rutile-type TiO2 with 1 substitutional Pb on the Ti sublattice and 1 vacancy on the O sublattice per 16-formula-unit cell, lowest arrangement found, stress-free, space group Cm, the ideal rutile cell's axes a ≤ b
functional: PBEsol on r2SCAN+rVV10 geometries
remark: not checked against measurements; the rutile cell is partly reconstructed; the rutile cell can't hold a distortion that may lower it
site-averaged aa component of the O Born effective charge tensor: -2.93 e
mean Born effective charge Z*bb of O: -2.93 e
mean O Born charge Z* parallel to the c axis: -3.55 e

Cr + Ag system (two neutral atoms in free space), lowest electronic state found, relative to the separate atoms
functional: scalar-relativistic LDA
remark: not checked against measurements
interaction potential at an internuclear distance of 2 Å: -0.560 eV
interaction potential at an internuclear distance of 2.2 Å: -1.574 eV
interaction potential at an internuclear distance of 2.4 Å: -1.878 eV

the gas-phase dissociation SiF(NCO) → SiF + NCO
functional: CCSD(T)//ωB97X-D3(BJ)
remark: not checked against measurements
bond dissociation energy at 0 K: 4.93 eV

TiO2 (anatase, 8 f.u.) with Ti partially replaced by 1 Gd and 1 Ta, lowest arrangement found, stress-free, space group P1, the ideal anatase cell's axes a ≤ b
functional: r2SCAN+rVV10
remark: not checked against measurements
unit-cell edge length a: 3.780 Å
unit-cell edge length b: 3.841 Å
lattice parameter c: 10.180 Å
cell volume per formula unit: 36.95 Å^3
maximum angular distortion of the unit cell from 90°: 0.6 degrees